Computed values

* monoclinic ZrO2 in P21/c, no. 14, scandium–lanthanum defect pair (Sc_Zr–La_Zr), charge -1, spin 1/2, about C1 symmetry, nucleus: O with 3 Zr at 2.05 to 2.15 Å, 4.91 Å from the atom with the most spin: PBEsol on HSE06 geometries (remark: this charge is never the stable one) isotropic ¹⁷O hyperfine coupling a -2.12 MHz, axial ¹⁷O hyperfine coupling b (A∥ = a + 2b) -3.97 MHz, quadrupole coupling eQVzz/h of ¹⁷O -0.41 MHz, net spin on the atom (in its Voronoi cell) 0.025 electrons
* one Si atom on free-standing graphene with a single C vacancy whose 3 rim atoms are replaced by N: transition-state theory on rev-vdW-DF2 on r2SCAN+rVV10 geometries (remark: not checked against measurements; only between two bound sites, not for getting free; leaving the opening costs more; rough, by a factor of ten or more; no tunnelling) log10 of the rate of crossing the barrier through the sheet in s⁻¹ (from where it lands, 25 °C) -47.0, log10 of the rate of crossing the barrier through the sheet in s⁻¹ (from where it lands, 400 °C) -13.8
* amorphous Ga2O3, O atom (bonded to 3 Ga; 3.68 Å from the defect) at interstitial H (charge -1; as H on metal; nearest metals Ga at 1.6 Å, Ga at 2.0 Å, Ga at 2.7 Å, Ga at 2.9 Å and Ga at 2.9 Å): r2SCAN (remark: not checked against measurements; a learned potential made the glass; usually not the lowest form at this charge; without the cell's charged background, about 0.2 eV higher per unit of positive charge; with the core hole its sign may differ) initial-state O 1s binding-energy shift (relative to its element's mean in the defect-free film) 0.03 eV, initial-state O 1s binding-energy shift (relative to the same atom without the defect) -0.13 eV
* nitrogen at a Σ7 (321)[-111] symmetrical tilt grain boundary in face-centered cubic copper, solute coverage 1.05 atoms/nm²: PBEsol (remark: the same calculation in r2SCAN missed its lab check) segregation energy from its most stable site in bulk Cu (negative if bound) (most stable site) -0.54 eV
* amorphous InGaO_x (In/Ga = 2/1), O atom (neighbours In at 2.05 Å (which has 4 O), Ga at 2.16 Å (5 O), In at 2.19 Å (5 O), In at 2.53 Å (6 O)), quenched, defect-free, sample ID 6, 1 eV broadening applied, energy calibrant: measured ZnO peak: r2SCAN with half a core hole (remark: such values missed their lab check; a learned potential made the glass) onset of the O K-edge absorption (where the cross-section reaches 0.25 Mb) 531.10 eV, centroid of the O K-edge absorption (over 528 to 548 eV) 538.20 eV, peak energy of the O K-edge absorption (1st of 4 peaks) 533.3 eV, peak energy of the O K-edge absorption (2nd of 4 peaks) 536.5 eV, peak energy of the O K-edge absorption (3rd of 4 peaks) 540.5 eV, peak energy of the O K-edge absorption (4th of 4 peaks) 547.0 eV
* ZnTe, tin substitutional on zinc (Sn_Zn), neutral charge state, relaxed off-site Sn, interstitial-vacancy-like configuration: PBEsol distance from Sn to Te (the 3 nearest Te among the neighbors of Sn and of its starting site) 2.90 Å, stretching force constant between Sn and Te (the 3 nearest Te among the neighbors of Sn and of its starting site) 4.1 eV/Å², distance from Sn to Zn (the 3 nearest Zn among the neighbors of Sn and of its starting site) 3.15 Å, stretching force constant between Sn and Zn (the 3 nearest Zn among the neighbors of Sn and of its starting site) 1.1 eV/Å², distance from Sn to Te (the 4th nearest Te among the neighbors of Sn and of its starting site) 4.11 Å, stretching force constant between Sn and Te (the 4th nearest Te among the neighbors of Sn and of its starting site) 0.0 eV/Å²
* adsorbate-free Ru(0001), band of the antisymmetric C-H stretch of CH3 bonded to N (2 modes per cell) at the reacting site after the step NMe2* → MeN=CH2* + H* (earlier: NMe2 is adsorbed alone), in-plane cell area of 1.0 nm²: r2SCAN+rVV10 (remark: the product may have lower forms) mean length of the stretching bonds 1.097 Å, Cartesian force constant between the bond's two atoms (along the bond) 28.6 eV/Å²
* amorphous InGaZnO_x (In/Ga/Zn molar ratio 1/1/2), In atom (bonded to 6 O; 2.76 Å from the defect) at an O vacancy holding two H (charge +2; as one H on metal and a hydroxyl; the missing O was bonded to 1 Ga and 2 Zn; nearest metals Ga at 1.9 Å, Zn at 2.0 Å, Zn at 2.5 Å, Ga at 3.3 Å and Zn at 3.4 Å): LAK on r2SCAN geometries (remark: such values missed their lab check, which had only other elements; a learned potential made the glass) quadrupole coupling C_Q of ¹¹⁵In -90 MHz
* AlNi in Pm-3m, no. 221, vacancy-mediated migration of silicon, starting from an Si_Ni–V_Ni pair, whose minimum-energy arrangement puts Si on the Al sublattice: r2SCAN (remark: not checked against measurements; an upper bound; activation energies built on it missed their lab check) migration barrier (in all three dimensions) 2.18 eV, top of the highest hop in which the guest moves (above the lowest guest-vacancy pair) 1.18 eV
* GaN, zinc–silicon defect pair (Zn_Ga–Si_Ga), charge 0, atom: Zn with 4 N at 2.00 to 2.10 Å, part of the defect: PBEsol ΔSCF on r2SCAN geometries (remark: such values missed their lab check, which had only other elements) core-level Zn 2p binding-energy shift (relative to Zn on Ga's site at charge -1) 0.54 eV
* amorphous In-Ga oxide (In:Ga = 1:1), O atom (neighbours In at 2.03 Å (which has 5 O), In at 2.09 Å (6 O), In at 2.12 Å (5 O)), defect-free, quenched sample 5, 1 eV broadening, energy scale calibrated to ZnO's measured peak: LAK with a full core hole on r2SCAN geometries (remark: such values missed their lab check; a learned potential made the glass) peak energy of the O K-edge absorption (5th of 5 peaks) 546.5 eV
* reactant complex of the gas-phase insertion MoHCp(CO)3 + SiH2 → Mo(SiH3)Cp(CO)3, spin multiplicity 1: r2SCAN-D4//ωB97X-D3(BJ) (remark: not checked against measurements) enthalpy at 298 K relative to the separated reactants -71.4 kJ/mol
* AlCp adsorbed on Al-terminated Ni2Al3(10-11): r2SCAN+rVV10//rev-vdW-DF2 (remark: the same calculation in rev-vdW-DF2 missed its lab check on binding energies) harmonic free energy of adsorption at 10 Pa (200 °C) -0.75 eV, harmonic free energy of adsorption at 10 Pa (300 °C) -0.51 eV, harmonic free energy of adsorption at 10 Pa (400 °C) -0.28 eV
* ordered Hf0.5Zr0.5O2 in Pc, no. 7, titanium–lanthanum defect pair (Ti_Hf–La_Hf), polar orthorhombic phase, Hf and Zr in alternate (001) planes, charge 0, spin 1/2, about C1 symmetry, nucleus: Zr with 7 O at 2.03 to 2.24 Å, 3.21 Å from the atom with the most spin: PBEsol on HSE06 geometries (remark: a lower, rearranged state exists) net spin on the atom (in its Voronoi cell) -0.004 electrons
* amorphous GaZnO_x (Ga/Zn = 5/1), O atom (bonded to 3 Ga at 1.79 to 1.99 Å), defect-free quenched configuration #7: r2SCAN (remark: such values missed their lab check; a learned potential made the glass) quadrupole coupling C_Q of ¹⁷O 5.10 MHz, field-gradient asymmetry η 0.60
* ZrSi2 in Cmcm, no. 63, free-standing [001] nanowire (d = 1.56 nm), Zr14Si28 per period, 42 atoms in total: PBEsol on rescaled r2SCAN geometries (remark: not checked against measurements; partly reconstructed from the ideal cut) excess energy over the bulk crystal (0 K) 0.517 eV/atom, excess energy per nominal surface area (0 K) 1.97 J/m²
* O vacancy near the interface of HfO2/SiO2 on the Si(110) substrate, in SiO2 (amorphous), 0.8 Å away from its boundary with the upper (110) side of the Si slab, interface no. 1, site with 2-fold silicon coordination: HSE06 (remark: one site in one model; one charge is only metastable; this method missed its lab check) vertical level above valence band of Si (charge +2 to +1) 0.15 eV, relaxation energy after the vertical transition (charge +2 to +1) 0.22 eV, mass-weighted displacement ΔQ between the charge states (+2/+1) 2.6 amu^½ Å
* clean hexagonal La2O3(0001) slab, ordered monolayer of the phosphonic acid C10H6F17O3P (R-PO(OH)2 → RPO3H* + H*, R = 1H,1H,2H,2H-perfluorodecyl, H* on a surface anion), 3.74 × 10¹⁴ molecules/cm², 2 per cell: rev-vdW-DF2 (remark: this kind of calculation missed its lab check; such tilts were far too large; protons moved, so the layer isn't quite the equation's product; includes a rearrangement of the surface) mean tilt of the tails from the surface normal 10.5 degrees
* GaSb, vacancy–silicon defect pair (V_Sb–Si_Sb), charge +2, Cs symmetry, local vibrational mode: the 2nd highest of 3: HSE06 at r2SCAN's lattice harmonic wavenumber (64-site cell, one k-point) 366 cm-1
* m-WO3(001) surface without adsorbates, band of the symmetric Mo-O stretch of O bonded to Mo and W (one mode per cell) at the reacting site after the step MoO2Cl2 → MoO2Cl* + Cl*, in-plane cell area of 1.1 nm²: PBEsol (remark: not checked against measurements; the product may have lower forms; rough, from few k-points) infrared intensity (per cell, summed over both in-plane directions) 49 km/mol
* amorphous In-Ga-Zn oxide (In:Ga:Zn = 5:1:6), O atom (of a hydroxyl; neighbours Zn at 1.99 Å (which has 5 O), Zn at 2.05 Å (4 O); H at 0.969 Å; 0.97 Å from the defect) at interstitial H (charge -1; as a hydroxyl; nearest metals Zn at 2.3 Å, Zn at 2.4 Å, Zn at 2.5 Å, In at 2.5 Å and Zn at 2.8 Å): LAK on r2SCAN geometries (remark: such values missed their lab check; a learned potential made the glass; it may ionize in a larger cell; metals trap two of the electrons, and in HSE06 such forms are almost never as stable as charge +1) quadrupole coupling C_Q of ¹⁷O -6.73 MHz, field-gradient asymmetry η 0.56
* α-quartz SiO2, zirconium–aluminum defect pair (Zr_Si–Al_Si), charge 0, spin 1/2, about C1 symmetry, nucleus: Zr with 4 O at 1.90 to 2.03 Å, part of the defect, 2.03 Å from the atom with the most spin: PBEsol on HSE06 geometries (remark: HSE06, which gave the structure, may spread the hole too far; the isotropic part lacks core polarization) axial ⁹¹Zr hyperfine coupling b (A∥ = a + 2b) -6.15 MHz
* bare amorphous Al2O3, surface O atom (bonded to 2 Al, and to Al of the adsorbate; level with the adsorbate-free surface's top heavy atom) beside intact adsorbed AlMe3, coverage 0.90 per nm²: HSE06 ΔSCF on r2SCAN+rVV10 geometries (remark: its lab check passed, but had no case like this; one small patch, and a learned potential made the glass; at best metastable, as a reacted form is lower) core-level O 1s binding energy (from the vacuum level of the adsorbate-free surface, calibrated to one measured line) 536.70 eV, core-level O 1s binding-energy shift (relative to the substrate's own line) -0.12 eV
* gaseous GaMeI, name: iodo(methyl)gallium: binary-encounter-Bethe (BEB) theory on G0W0 levels//ωB97X-D3(BJ) (remark: not checked against measurements) electron energy at the peak of the ionization cross section 60 eV
* hydrogen-terminated (001) surface of GaP with 2×2 periodicity, reaction Zn(C2H5)2(g) + H* → ZnC2H5* + C2H6(g) (exchange with a surface group; the molecule's C atom bonds to the surface group's H atom, and the rest of the molecule stays on the surface) at a surface P atom, all dimers bearing one H, surface cell of 1.18 nm²: transition-state theory on HSE06-D3(BJ)//r2SCAN+rVV10 (remark: not checked against measurements) log10 of the rate of crossing the barrier in s⁻¹ (from the gas at 1 Torr, per free site, 400 °C) 1.1, log10 of the rate of crossing the barrier in s⁻¹ (from the gas at 1 Torr, per free site, 550 °C) 1.3, log10 of the rate of crossing the barrier in s⁻¹ (from the gas at 1 Torr, per free site, 700 °C) 1.5, log10 of the rate constant of crossing the barrier in s⁻¹ (from the adsorbed state, 400 °C) 6.8, log10 of the rate constant of crossing the barrier in s⁻¹ (from the adsorbed state, 550 °C) 7.9, log10 of the rate constant of crossing the barrier in s⁻¹ (from the adsorbed state, 700 °C) 8.7
* clean (100) surface of tungsten, one impact of a neutral 25 eV He atom, incidence along the surface normal, lateral distance 1.21 Å to one W at the top and 1.58 Å to another W at the top, slab temperature 0 K: RPBE on r2SCAN geometries (remark: not checked against measurements; the slab is thin for this impact; one trajectory, not a mean) lasting energy change (of the relaxed slab holding the He and whatever left it, at rest, over the untouched slab and the free projectile) 6.13 eV
* bixbyite In2O3 in Ia-3, Mn on In's site, C2-symmetric In site, charge +1, 3 unpaired electrons, no free-carrier scattering: HSE06 (partly with r2SCAN force constants) + T-matrix and Boltzmann transport (remark: the same calculation in r2SCAN missed its lab check on dopants that give free carriers; the defect's scattering is probably a little low; leaves out scattering by the defect's spin or reorientation) threshold defect concentration (lowering the lattice thermal conductivity at 300 K by 10%) 1.5e+20 cm⁻³
* tungsten substituting for aluminum at the coincidence interface between Al-terminated θ-CuAl2(001) and O-terminated α-quartz SiO2(0001), area per solute 1.08 nm², supercell with 3:5 surface cells, rotation angle 15°, in-plane strains in SiO2 of 3.5% and -0.4%: RPBE (remark: not checked against measurements; an idealized interface, with no sites tried inside the SiO2; the partner has distorted) segregation energy from a substitutional site in bulk CuAl2 (negative if bound) (most stable site) -0.21 eV
* F-43m CdTe containing 9.0×10²⁰ cm⁻³ of Al_Cd defects (6.25% of Cd sites), non-SOC calculation, ordered array of charge-neutral dopants, undoped r2SCAN+rVV10 cell parameters: LAK on r2SCAN geometries (remark: not checked against measurements) dopant scattering potential for electrons (rms matrix element times cell volume, between states 0.96 Å⁻¹ apart and 1.06 eV from the band edge) 45 eV Å³
* a single Ag adatom at a B step (with a triangular microfacet) of Rh(111): transition-state theory on PBEsol (remark: the same calculation in r2SCAN+rVV10 missed its lab check on barriers) rate per path of hopping along the step's foot (25 °C) 31000 s⁻¹, rate per path of hopping along the step's foot (100 °C) 1.1e+06 s⁻¹, rate per path of hopping along the step's foot (250 °C) 6.9e+07 s⁻¹, rate per path of hopping along the step's foot (400 °C) 6.7e+08 s⁻¹
* diffusion of the pair of substitutional Zn and a vacancy on Al sites along the Σ5 (210)[001] symmetric tilt grain boundary in L12 Al3Sc: PBEsol (remark: not checked against measurements) segregation energy from the same defect in bulk Al3Sc (negative if bound) -1.21 eV
* V2N in P-31m, no. 162, Ga_i migration: PBEsol on r2SCAN geometries (remark: not checked against measurements) migration barrier (within the (001) plane) 1.60 eV, migration barrier (in all three dimensions) 2.90 eV, solution energy at the highest saddle (against bulk Ga) 6.64 eV